[r²SCAN+rVV10] NH2/H-terminated Si(100)-(2×1) (one of each per dimer, all NH2 on the same side of the dimer row), band of the antisymmetric C-H stretch of CH3 bonded to N (the higher in wavenumber of 2 such; 3 modes per cell) at the reacting site after the step N-H* + Hf(NEtMe)4 → N-Hf(NEtMe)3* + HNEtMe, in-plane cell area of 1.2 nm² (remark: the product may have lower forms): minimum harmonic wavenumber among the band's modes = 3047 cm⁻¹, max. harmonic freq. in the band = 3078 cm⁻¹, harmonic frequency ω seen with the IR field perpendicular to the surface plane = 3066 cm⁻¹, harmonic wavenumber ν̃ probed by an in-plane electric field = 3056 cm⁻¹
[LAK on r²SCAN geometries] Y-substituted InP (F-43m, 1.56% Y occupancy on the In site, 3.1×10²⁰ cm⁻³), ordered neutral dopants, r2SCAN+rVV10 lattice parameters of the pristine host, spin-orbit coupling neglected (remark: not checked against measurements): doping-induced valence band edge shift (aligned at the host cores) = -0.027 eV, unfolded spectral weight of the valence band maximum = 98 %, projection of the VBM state onto Y = 0.8 %, CBM energy of the doped crystal relative to the pristine CBM, after alignment at the host cores = 0.025 eV, spectral weight retained by the conduction band edge = 98 %, fraction of the conduction band edge state on yttrium = 0.1 %
[LAK on r²SCAN geometries] a-In–Ga–Zn–O with cation ratio In:Ga:Zn = 1:3:2, O atom (bonded to 2 Ga and 2 Zn; 3.09 Å from the defect) at interstitial H (charge -1; as H on metal; nearest metals Zn at 1.7 Å, Zn at 1.7 Å, Ga at 2.6 Å, Ga at 3.0 Å and Zn at 3.6 Å) (remark: such values missed their lab check; a learned potential made the glass; usually not the lowest form at this charge; the sign means little, as η is near 1): ¹⁷O quadrupolar coupling constant C_Q = -3.13 MHz
[HISS] hydrogen interstitial (H_i) in a-In-Sn-Zn-O with In:Sn:Zn = 3:1:2, electron chemical potential at the CBM, ½H2 as the reservoir (remark: a learned potential made the glass; not checked against measurements): SD over samples of the formation energy at the ground-state site, q = +1 = 0.10 eV, between-sample standard deviation of the formation energy at the energetically most favorable site for charge -1, with the -1 state restricted to the hydride = 0.12 eV
[rev-vdW-DF2 on r²SCAN+rVV10 geometries] single Pb atom on freestanding 1T-PtS2 monolayer with one S vacancy in the top S layer (remark: the same calculation in r2SCAN+rVV10 missed its lab check): binding energy at the most stable site, relative to the free atom (positive = bound) = 3.48 eV, relative energy of the deepest site (zero: adatom on pristine sheet) = -1.75 eV
[LAK on r²SCAN geometries] a-InGaO (In:Ga = 1:1), O atom (bonded to 1 In and 3 Ga; 3.16 Å from the defect) at an O vacancy (charge 0; the missing O was bonded to 3 In and 1 Ga; nearest metals Ga at 1.6 Å, In at 2.1 Å, In at 2.3 Å, In at 2.6 Å and In at 3.2 Å) (remark: such values missed their lab check; a learned potential made the glass): ¹⁷O quadrupolar coupling constant C_Q = -1.56 MHz
[RPBE] interfacial Na at coincident Cu(111)/Ru(0001), areal solute density 1/0.72 nm⁻², commensurate 13:12 surface cells, θ = 16.1°, ε(Ru) = -2.7%, -2.7% (remark: not checked against measurements; an idealized interface, with no sites tried inside the Ru): minimum segregation energy over all sites, relative to a substitutional site in bulk Cu (negative if bound) = -0.22 eV
[DFT (PBEsol)] Mn substituting for Si at the Σ5 (310)[001] symmetric tilt grain boundary in fluorite CoSi2, 1.12 solute atoms per nm² (remark: not checked against measurements; a lower structure may exist): segregation energy from the same sort of site in bulk CoSi2 (negative if bound) at the most stable site = -0.47 eV
[PBE0-D3(BJ) on r²SCAN+rVV10 geometries] densified amorphous SiO2, reaction Si-O + HCl → Si-Cl + H-O of one molecule with one Si-O bond, lowest found in a search over such bonds (remark: the same calculation in r2SCAN+rVV10 missed its lab check on reaction energies; the glass is a bond-switching model): energy of the product minus that of the free molecule plus the empty glass = -0.33 eV
[LAK on r²SCAN geometries] a-InGaO (In:Ga = 1:5), Ga atom (bonded to 5 O; 3.59 Å from the defect) at an O vacancy holding one H (charge +1; as H on metal; the missing O was bonded to 3 Ga; nearest metals Ga at 1.8 Å, Ga at 2.0 Å, Ga at 2.1 Å, Ga at 3.1 Å and Ga at 3.6 Å) (remark: such values missed their lab check; a learned potential made the glass): ⁷¹Ga C_Q = 27.1 MHz
[PBE0-D3(BJ)//ωB97X-D3(BJ)] the gas-phase dissociative electron attachment e⁻ + CrCp(OH) → CrCp + OH⁻ (remark: not checked against measurements): reaction threshold energy from thermochemistry at 0 K = 2.80 eV
[r2SCAN meta-GGA] palladium monosilicide [Pnma, no. 62], freestanding 0.84-nm-thick (100)-oriented thin film, atomic layers: 12, termination: Si on Pd (both faces), unrelaxed first interlayer spacing: 0.97 Å, temperature: 300 K, current direction: [001] (remark: not checked against measurements): G_ball/W = 2.36 G₀/nm, ballistic conductance normalised to cross-sectional area = 0.218 ×10¹⁵ S/m², conductance per unit cross section relative to bulk in the ballistic limit = 0.478, fraction of bulk conductivity at the same constant scattering time = 0.253
[RPBE on r²SCAN geometries] N5 Ta4 [I4/m, no. 87], substitutional cadmium on the nitrogen site (CdN), most favorable crystallographically distinct site (remark: not checked against measurements): defect formation energy of dissolved Cd, chemical potentials set by bulk Cd and N2 = 5.23 eV
[CCSD(T)//ωB97X-D3(BJ)] gas-phase dissociative ionization e⁻ + Nb(NMe2)2 → Nb(NMe2) + NMe2⁺ (rearranged) + 2 e⁻ (remark: not checked against measurements): reaction threshold energy from thermochemistry at 0 K = 9.49 eV
[harmonic transition-state theory on optB88-vdW//rev-vdW-DF2] decomposition of CH3C(C)NCCHN* to CH3C(C)NC* + HCN* on the (110) face of CoAl terminated by both aluminum and cobalt and carrying 14.3 Al adatoms per square nanometer, in-plane cell area 0.91 nm² (remark: the same calculation in rev-vdW-DF2 missed its lab check on clean surfaces' barriers; an adsorbed state may be short-lived; the barrier may be too high, as the path starts above the reactants' lowest state; the surface itself rearranges; the barrier may be too low, as DFT didn't follow the whole path): log₁₀ of the forward rate constant k_f (s⁻¹) at 200 °C = -5.3, log₁₀ of the forward rate constant k_f (s⁻¹) at 300 °C = -1.9, log₁₀ of the forward rate constant k_f (s⁻¹) at 400 °C = 0.4
[LAK on r²SCAN geometries] GaAlAs2 (P-4m2) containing 1.4×10²¹ Si atoms/cm³ in place of 12.5% of the Ga atoms, non-SOC calculation, ordered alloy host at its undoped r2SCAN lattice constants, periodic neutral impurity array (remark: not checked against measurements): penetration of the Fermi level into the rigid conduction band of the undoped host filled with as many electrons = 0.498 eV, g(E_F) of the undoped host in the rigid-band model at equal electron concentration = 7.5e+21 per eV per cm³
[LAK on r²SCAN geometries] a-In–Ga–Zn–O with cation ratio In:Ga:Zn = 2:1:2, In atom (with a share of the trapped electrons; neighbours O at 2.19, 2.19, 2.25 and 2.29 Å; nearest metal In at 2.85 Å; 1.97 Å from the defect) at an O vacancy holding one H (charge -1; as H on metal; the missing O was bonded to 2 In and 2 Zn; nearest metals In at 2.0 Å, Zn at 2.0 Å, In at 2.1 Å, Zn at 2.3 Å and Ga at 3.4 Å) (remark: such values missed their lab check, which had only other elements; a learned potential made the glass; it may ionize in a larger cell; metals trap two of the electrons, and in HSE06 such forms are almost never as stable as charge +1): ¹¹⁵In quadrupolar coupling constant C_Q = 228 MHz, η (EFG) = 0.82
[PBEsol ΔSCF on HSE06 geometries] monoclinic HfO2(001) on amorphous SiO2, Si atom (bonded to 5 O at 1.65 to 1.83 Å; 2.3 Å from the defect's centre; 1.1 Å into the amorphous SiO2 from the interface) at interstitial H (charge +1; 1.5 Å into the amorphous SiO2 from the interface) in a stack (remark: atoms' shifts narrowly missed their lab check; one small model of the interface; the frozen core made Si's shifts 12% too large in test molecules): Si 2p core-electron binding energy shift (ΔCEBE), zeroed at the interior average of the amorphous SiO2 film without the defect = 0.09 eV, silicon 2p chemical shift excluding final-state screening, referred to the average photoemission line inside the amorphous SiO2 film without the defect = 0.74 eV, screening contribution to the Si 2p binding-energy shift with respect to the average inside the a-SiO2 without the defect = -0.65 eV
[r2SCAN meta-GGA] amorphous In-Ga-Zn oxide (In:Ga:Zn = 3:2:1), In atom (bonded to 5 O; 3.53 Å from the defect) at an O vacancy (charge +2; the missing O was bonded to 4 In; nearest metals In at 2.4 Å, In at 2.4 Å, In at 2.6 Å, In at 2.7 Å and Ga at 3.3 Å) (remark: not checked against measurements; a learned potential made the glass; includes a lasting rearrangement of the glass; without the cell's charged background, about 0.2 eV higher per unit of positive charge; with the core hole its sign may differ): initial-state In 1s core-level shift (CLS) from the mean In binding energy in the defect-free film = -0.40 eV, In 1s binding energy shift in the initial-state approximation, relative to the same atom without the defect = 0.00 eV
[r2SCAN meta-GGA] a-GaZnO (Ga:Zn = 2:1), O atom (bonded to 2 Ga and 1 Zn; 3.32 Å from the defect) at interstitial H (charge -1; as H on metal; nearest metals Ga at 1.6 Å, Ga at 2.5 Å, Zn at 2.6 Å, Ga at 2.9 Å and Ga at 3.1 Å) (remark: not checked against measurements; a learned potential made the glass; usually not the lowest form at this charge; without the cell's charged background, about 0.2 eV higher per unit of positive charge; with the core hole its sign may differ): initial-state O 1s core-level shift (CLS) from the mean O binding energy in the defect-free film = -0.04 eV, O 1s binding energy shift in the initial-state approximation, relative to the same atom without the defect = -0.08 eV
[rev-vdW-DF2] Al(CH3)2 adsorbed on Al-terminated Al3Ta(110) with 17.2 × 10¹⁴ atoms/cm² of predeposited Al, in-plane cell area 1.4 nm²: q_Bader(ads) = 0.04 e, change in surface work function after adsorption = -0.03 eV, upper end of the adsorbate's harmonic vibrational spectrum = 3008 cm⁻¹
[PBEsol on HSE06 geometries] rutile tin(IV) oxide [P4_2/mnm, no. 136], substitutional calcium on the tin site (CaSn), charge -1, spin 1/2, about Cs symmetry, nucleus: O with 2 Sn at 2.12 to 2.14 Å and 1 Ca at 2.37 Å, with the most spin: ¹⁷O isotropic hyperfine coupling constant = -17.1 MHz, uniaxial hyperfine constant b of the oxygen-17 nucleus (A∥ = a + 2b) = -69.1 MHz, e²qQ/h for ¹⁷O = -4.87 MHz, spin density integrated over the atom's Voronoi cell = 0.485 electrons
[harmonic transition-state theory on RPBE//rev-vdW-DF2] the reaction Al(CH3)2Cl* → Al(CH3)2* + Cl* on Al/Sc-terminated Al3Sc(111) precovered with 2.5 (MeCp) per nm², 2.03 nm² cell (remark: the surface itself rearranges; the layer rearranges into a higher form than its reference, and a lower one may exist; may include a further rebuilding of the surface; may be too fast, as any rise to the separated fragments isn't counted; the reactant is unbound in this method, so this means little): log₁₀ of the forward rate constant k_f (s⁻¹) at 200 °C = 8.8, log₁₀ of the forward rate constant k_f (s⁻¹) at 300 °C = 9.4, log₁₀ of the forward rate constant k_f (s⁻¹) at 400 °C = 9.8
[r²SCAN on HSE06 geometries] sapphire (aluminium oxide), calcium–lanthanum complex (CaAl–LaAl), charge 0, spin 1/2, about C1 symmetry, nucleus: Al with 6 O at 1.86 to 1.99 Å, 1.86 Å from the atom with the most spin (remark: the sign means little, as η is near 1): ²⁷Al quadrupolar coupling constant = -2.86 MHz